DFT results

| crystal | system | theory | remark | shortest Br(adsorbate)-Ni(surface) bond length [angstrom] |
|---|---|---|---|---|
| HBr on clean NiSi(010) (Pnma setting, b the shortest axis) | associative (non-dissociative) adsorption at 0.89 nm⁻² | rev-vdW-DF2 | the thin slab distorts; the surface is metastable, as it has a lower form; at best metastable, as a reacted form is lower in r2SCAN+rVV10 | 2.70 |